Computed values

gaseous OsI4, name: osmium tetraiodide by r2SCAN-D4//ωB97X-D3(BJ) => singlet–quintet electronic energy gap (E<sub>quintet</sub> − E<sub>singlet</sub>) 0.20 eV, ΔE<sub>elec</sub>(triplet − singlet) 0.33 eV